Simulation summary

| crystal | space group | case | theory | remark | result |
|---|---|---|---|---|---|
| N occupying an interstitial site under the Al-terminated (110) surface of gamma-TiAl | - | indices of the four-atom cell, 1.5 N atoms/nm², most stable site up to 2.15 Å deep | rev-vdW-DF2 | - | lowest of the three vibrational frequencies of N (host atoms fixed) 413 cm⁻¹; frequency ν of the second stiffest of the three localized N modes with the host held fixed 535 cm⁻¹; highest of the three vibrational frequencies of N (host atoms fixed) 579 cm⁻¹ |
| amorphous form of In2O3 | - | O atom (bonded to 3 In at 2.04 to 2.17 Å) (the higher in coupling of 2 such), defect-free quenched configuration #7 | r2SCAN with semicore states | such values missed their lab check; a learned potential made the glass | ¹⁷O C_Q 5.54 MHz |
| 4H-SiC | - | beryllium–beryllium complex (Be_Si–Be_Si), 4H polytype, charge -1, spin 1/2, on the hexagonal site of Si and the hexagonal site of Si, about C1 symmetry, nucleus: C with 3 Si at 1.86 to 1.87 Å, with the most spin | HSE | - | ¹³C hyperfine tensor eigenvalue with the smallest absolute value 7.92 MHz; intermediate-magnitude principal value of the ¹³C hyperfine tensor 8.25 MHz; ¹³C hyperfine principal value Azz (largest in magnitude) 153 MHz; core-polarization correction to the ¹³C Fermi-contact hyperfine coupling -55.6 MHz |
| BaF2(111) slab | - | reaction Ba* + PMe3(g) → Ba(PMe3)* at a top Ba atom (originally bonded to 7 F), cell area 1.48 nm² | rev-vdW-DF2//r2SCAN+rVV10 | not checked against measurements | ΔE of ligand uptake -0.46 eV |
| monoclinic HfO2 | P21/c | Nb on Hf's site next to Y on Hf's site, charge +1, spin 1/2, about C1 symmetry, nucleus: Hf with 7 O at 2.06 to 2.18 Å, 2.16 Å from the atom with the most spin | DD-PBE0 on HSE06 geometries | the isotropic part lacks core polarization | isotropic component of the ¹⁷⁷Hf hyperfine tensor -16.9 MHz; axial part (A∥ − A_iso)/2 of the ¹⁷⁷Hf hyperfine tensor -0.66 MHz |
| H_i near the SiO2/Al0.25Ga0.75N interfaces (polar faces of Al0.25Ga0.75N) | - | in Al0.25Ga0.75N, 4.8 Å from interface 2 on its N face (000-1) facing SiO2, relaxed with 1 N bond(s) at charge +1 and 3 Al bond(s) at charge -1 | HSE | one site in one model; this method missed its lab check | thermodynamic charge transition level ε(+1/-1) referenced to the Al0.25Ga0.75N valence band maximum 2.74 eV; (+1/-1) charge transition level below the CBM of Al0.25Ga0.75N 0.98 eV; +1/-1 trap level above the valence band edge of amorphous SiO2 3.68 eV; CTL (+1/-1) depth below the a-SiO2 CBM 3.79 eV |
| amorphous In-Zn oxide (In:Zn = 2:1) | - | In atom (bonded to 5 O; 3.69 Å from the defect) at an O vacancy holding one H (charge +1; as H on metal; the missing O was bonded to 3 In and 1 Zn; nearest metals In at 2.3 Å, In at 2.4 Å, In at 2.4 Å, Zn at 2.7 Å and In at 2.9 Å) | r²SCAN | not checked against measurements; a learned potential made the glass; the structure isn't a minimum in HSE06; includes a lasting rearrangement of the glass; without the cell's charged background, about 0.2 eV higher per unit of positive charge; with the core hole its sign may differ | In 1s binding energy shift without final-state effects, relative to the In average in the defect-free film -0.06 eV; In 1s binding energy shift in the initial-state approximation, relative to the same atom without the defect -0.06 eV |
| hexagonal GeO2 | - | boron on the germanium site (B_Ge), charge -1, C2 symmetry, local vibrational mode: the highest of 4, in a phonon gap | PBEsol at r2SCAN's lattice | its lab check passed, but had no case like this | mode frequency (harmonic) 777 cm⁻¹ |
| O vacancy near the interface between monoclinic HfO2(001) and amorphous SiO2, HfO2 on top | - | 0.5 Å into the monoclinic HfO2 from interface 2, total charge 0, reaction: the O vacancy + H2 → 2 H on its cations | r2SCAN+rVV10 | one path at one site in one model; the start is hardly a minimum; not checked against measurements | forward barrier height 0.02 eV; total-energy change from initial to final state -2.49 eV |
| periclase (MgO) | - | osmium on the magnesium site (Os_Mg), total magnetic moment 2 μB for q = +2 and 1 μB for q = +1 | HISS | - | generalised configuration coordinate offset ΔQ between the +2 and +1 charge states 1.05 amu^½ Å; maximum displacement of any atom between the q = +2 and q = +1 geometries 0.10 Å |
| the reaction Cu(dmap)2* → Cu(dmap)* + dmap* on Al-terminated θ-CuAl2(001) precovered with 21.9 Cu per nm² | - | 1.83 nm² cell, dmap: 1-dimethylamino-2-propoxide | harmonic transition-state theory on rev-vdW-DF2 | this method missed its lab check on clean surfaces' barriers; the layer has a lower arrangement that the search missed; the saddle has no imaginary mode on a rigid slab; the layer rearranges into a lower form than its reference; the layer is metastable; may be too fast, as any rise to the separated fragments isn't counted | log10 of the reactive uptake coefficient per gas-surface collision at T = 300 °C 0.0 |
| elementary step AlH3(N(CH3)3)(ads) → AlH3(ads) + N(CH3)3(ads) on Mo(110) bearing a Br precoverage of 5.3 nm⁻² | - | A = 1.12 nm² | harmonic transition-state theory on RPBE//rev-vdW-DF2 | the layer rearranges into a higher form than its reference, and a lower one may exist; only an estimate, as no saddle converged; may be too fast, as any rise to the separated fragments isn't counted | common logarithm of the reaction probability per surface collision from the gas phase at 300 °C, layer blocking not included -1.4 |
| a-InZnO (In:Zn = 5:1) | - | O atom (neighbours In at 2.15 Å (which has 6 O), In at 2.16 Å (5 O), In at 2.18 Å (6 O), In at 2.31 Å (5 O); 2.44 Å from the defect) at an O vacancy holding one H (charge +1; as H on metal; the missing O was bonded to 4 In; nearest metals In at 2.1 Å, In at 2.2 Å, In at 2.2 Å, In at 2.4 Å and In at 3.8 Å) | r2SCAN ΔSCF | not checked against measurements; a learned potential made the glass; includes a lasting rearrangement of the glass; without the cell's charged background, about 0.2 eV higher per unit of positive charge | XPS chemical shift ΔEb of the O 1s level relative to its mean in the defect-free film 0.40 eV |
| Cu | Fm-3m | ordered alloy with Ca on 1 of 16 Cu sites, neutral Cu15Ca cell of symmetry Im-3m, in tension along [110], other stresses relaxed | r²SCAN | - | σ_true (tension, ε = 1%) 0.99 GPa; σ_true (tension, ε = 2.5%) 2.13 GPa; σ_true (tension, ε = 3.8%) 2.73 GPa; σ_true (tension, ε = 4.4%) 2.90 GPa; σ_true (tension, ε = 5%) 3.04 GPa; σ_true (tension, ε = 6.1%) 3.12 GPa |
| H-elimination step cyclo[CCH2CH2CHCCH2CHCH]* → cyclo[CCH2CHCHCCH2CHCH]* + H* on an Rh(100) slab | - | - | r2SCAN+rVV10//rev-vdW-DF2 | not checked against measurements | reaction energy relative to isolated adsorbed species, without coadsorbate interactions -0.26 eV |
| diamond cubic Si | Fd-3m, #227 | selenium–zinc complex (Se_Si–Zn_Si), charge +1, spin 1/2, about Cs symmetry, nucleus: Si with 1 Zn at 2.33 Å and 3 Si at 2.33 to 2.34 Å, 4.0 Å from the atom with the most spin | HSE | probably depends on the cell's size; rough, as it's sensitive to the k-mesh; the isotropic part lacks core polarization | weakest principal silicon-29 hyperfine coupling 8.56 MHz; ²⁹Si principal hyperfine coupling constant (intermediate in magnitude) 11.9 MHz; silicon-29 hyperfine interaction along the principal axis of strongest coupling 12.6 MHz |
| the gas-phase protolysis Ta(NH2)Br4 + NH3 → Ta(NH2)2Br3 + HBr | - | - | ωB97M-V//ωB97X-D3(BJ) | - | Eckart tunnelling factor κ at 100 °C for the highest TS 1; Eckart tunnelling factor κ at 200 °C for the highest TS 1; Eckart tunnelling factor κ at 300 °C for the highest TS 1; Eckart tunnelling factor κ at 400 °C for the highest TS 1 |
| 2H-MoTe2 (P63/mmc) with P on 1.56% of the Te sites (4.1×10²⁰ cm⁻³) | - | bulk layered crystal, periodic array of neutral dopants, at the undoped r2SCAN+rVV10 lattice, no spin-orbit coupling | r2SCAN on r2SCAN+rVV10 geometries | not checked against measurements; its carriers are neither clearly free nor bound | EC,K − E_CBM (undoped host) 0.139 eV; change on doping in the energy of the conduction valley at K relative to the band edge -0.033 eV; depth of the valence valley at K below the valence band edge in the undoped host 0.071 eV |
| zinc blende GaAs | - | tellurium–vacancy complex (Te_As–V_Ga), total magnetic moment 1 μB for q = -1 and 0 μB for q = -2 | HSE | such energies were too low in their lab check | vertical luminescence energy for conduction-band electron capture, initial defect charge -1 0.59 eV; vertical photoionisation energy for hole release from charge state -1 0.75 eV |
| H2Se on clean C54-TiSi2(001) | - | coverage 0.64 per nm², reacted: split into SeH (on Si and Ti) and H (on Si and Ti), 1 Se-H bond opened | optB88-vdW | not checked against measurements; the thin slab distorts; the surface is metastable, as it has a lower form; other products may be lower | energy change on reactive adsorption of the gas-phase molecule (negative if exothermic) -1.92 eV |
| ZB InP | - | interstitial aluminum (Al_i), q = +2, 1 unpaired spin, defect density 1e20 cm⁻³, without phonon-carrier scattering | r2SCAN + T-matrix and Boltzmann transport | this method missed its lab check on dopants that give free carriers; the defect's scattering is probably a little low; leaves out scattering by the defect's spin or reorientation | lattice thermal conductivity at room temperature with defect scattering from force-constant changes only (defect mass neglected) 27.4 W/(m K) |
| SiO2(101) (α-cristobalite, 4.9 single silanols/nm²) | - | band of the Si-O stretch of O bonded to Si and Zn (one mode per cell) at the reacting site after the step Zn-O-H* + Hf(NMe2)4 → Zn-O-Hf(NMe2)3* + HNMe2 (earlier: ZnMe2 binds at O-H and loses Me as CH4, then H2O replaces the grafted group's Me with OH, releasing CH4), simulation cell of 1.6 nm² | rev-vdW-DF2 | such values missed their lab check in r2SCAN+rVV10; the product may have lower forms | harmonic normal-mode frequency 1057 cm⁻¹ |
| a-GaZnO (Ga:Zn = 1:2) | - | Zn atom (with a share of the trapped electrons; neighbours O at 2.02, 2.03 and 2.16 Å; nearest metal Zn at 2.34 Å; 2.7 Å from the defect) at interstitial H (charge -1; as a hydroxyl; nearest metals Zn at 2.4 Å, Zn at 2.4 Å, Zn at 2.4 Å, Zn at 2.7 Å and Ga at 2.9 Å) | HSE06 ΔSCF on r2SCAN geometries | not checked against measurements; a learned potential made the glass; it may ionize in a larger cell; metals trap two of the electrons, and in HSE06 such forms are almost never as stable as charge +1; includes a lasting rearrangement of the glass; without the cell's charged background, about 0.2 eV higher per unit of positive charge | XPS chemical shift ΔEb of the Zn 2p level relative to its mean in the defect-free film -0.46 eV |
| hydroxylated β-Ga2O3(010), with 5.8 terminal OH and 5.8 bridging OH per nm² | - | surface Ga atom (bonded to 3 O, and to 2 F of the adsorbate; 1.5 Å below the adsorbate-free surface's top heavy atom) beside reacted MoF6 (split into F5MoO (with O from the slab, on Ga) and F (on Ga)), coverage 0.73 per nm² | r2SCAN ΔSCF on r2SCAN+rVV10 geometries | its lab check passed, but had no case like this; its calibration, in a metal, may not carry over; other products may be lower | EB(Ga 2p3/2) (adsorbate-free surface E_vac = 0, calibrated to one experimental line) 1122.90 eV |